First-principles data

[PBEsol] Zn₂Sn₂BiP₂As (space group C2): highest zone-centre vibration of the computed cell = 307.2 cm⁻¹, energy of mixing from Zn2Sn2P3As and Zn2Sn2Bi3As in the C2 structure = 34.93 meV/atom
[HSE06] ordered BaS₀.₇₅Te₀.₂₅ (space group Pmmm): highest zone-centre vibration of the computed cell = 203.1 cm⁻¹
[SevenNet-0 (machine-learned potential)] MnSe (space group I-4m2) (remark: doubtful): highest zone-centre vibration of the computed cell = 211.9 cm⁻¹
[HSE06] Al₂SbBi (space group P4̄m2): highest zone-centre vibration of the computed cell = 333.4 cm⁻¹
[HSE06] YTeF (space group C2/m): highest zone-centre vibration of the computed cell = 406.2 cm⁻¹
[HSE06] In₄BiSb₃ (space group P4̄3m): highest zone-centre vibration of the computed cell = 172.1 cm⁻¹, energy of mixing from InSb and InBi in the F-43m structure = 4.185 meV/atom
[PET-OMAD-S+D3(BJ) (machine-learned potential)] Hg3ZnTe4 (space group Pm): highest zone-centre vibration of the computed cell = 188.5 cm⁻¹
[r2SCAN] Rb₂ScInI₄Br₂ (space group P1̄): highest zone-centre vibration of the computed cell = 238.4 cm⁻¹, energy of mixing from Rb2ScInI6 and Rb2ScInBr6 in the R-3 structure = -8.207 meV/atom
[PET-OMat-S+D3(BJ) (machine-learned potential)] BiPTe₂IBr (space group Pm): highest zone-centre vibration of the computed cell = 280.1 cm⁻¹, energy of mixing from BiPTe2I2 and BiPTe2Br2 in the Pm structure = 2.182 meV/atom
[PET-OMAD-S (machine-learned potential)] ordered In₀.₅Ga₀.₅As (space group P4/nmm): highest zone-centre vibration of the computed cell = 197.4 cm⁻¹
[r2SCAN] ordered Ba₀.₅Ca₀.₅N₆ (space group Pm): highest zone-centre vibration of the computed cell = 2225 cm⁻¹
[PET-OMat-S (machine-learned potential)] Co3NiSi2 (space group P-4m2): highest zone-centre vibration of the computed cell = 412.3 cm⁻¹